Computed values

HgZn2S2Se (P3m1) | Stillinger-Weber (force field) | lowest optical phonon at the zone centre (negative if imaginary): 60.07 cm⁻¹
ZnInGaTe<sub>4</sub> (C2) | r2SCAN (remark: doubtful) | electron effective mass: 0.14 m_e
titanium trichloride, freestanding sheet | WC | density of states within about 0.2 eV of the Fermi level: 0.858 states/eV per atom | spin polarisation near the Fermi level: 100 % | largest spin moment on one atom: 0.774 μB
Al<sub>5</sub>P<sub>3</sub>N<sub>2</sub> (R3m) | PET-MAD-S 1.6 (machine-learned potential) | lowest optical phonon at the zone centre (negative if imaginary): 82.71 cm⁻¹
InBAsSb (Pmm2), (001)-plane biaxial strain: +1% | PET-MAD-S 1.6 (machine-learned potential) (remark: doubtful: it relaxed to a cell whose proportions differ from the given one's by over 8%) | energy relative to the unstrained cell: 1.281 meV/atom | mean in-plane stress, positive in tension: 0.903 GPa
KLi<sub>2</sub>AuO<sub>2</sub> (I4mm) | mBJ | electron effective mass: 1.20 m_e
Co2Pt2PdNi (C2/m) | PW91 | density of states within about 0.2 eV of the Fermi level: 1.088 states/eV per atom | spin polarisation near the Fermi level: -59.50 % | largest spin moment on one atom: 1.926 μB
In<sub>3</sub>P<sub>2</sub>As (P3m1) | GW (G0W0@LDA) | calculated band gap: 0.69 eV
Ti<sub>2</sub>VCN<sub>2</sub> (P-3m1) | BLYP (remark: doubtful) | volume: 9.8 Å³/atom
TiMoGe<sub>2</sub>Si<sub>2</sub> (C2), (100)-plane biaxial strain: +1.2% | PBEsol | density of states within about 0.2 eV of the Fermi level: 0.450 states/eV per atom | energy relative to the unstrained cell: 4.029 meV/atom | mean in-plane stress, positive in tension: 3.993 GPa
PbSnO<sub>2</sub>S (P4/mmm), external pressure of 3 GPa | PBEsol | density of states within about 0.2 eV of the Fermi level: 0.037 states/eV per atom
TaRu<sub>2</sub>Al (P4/mmm) | PET-OMat-S (machine-learned potential) | elastic constant C44: 102.8 GPa | Poisson's ratio (Hill average): 0.283 | longitudinal speed of sound in a polycrystal: 5.664 km/s | transverse speed of sound in a polycrystal: 3.117 km/s | elastic Debye temperature: 421.0 K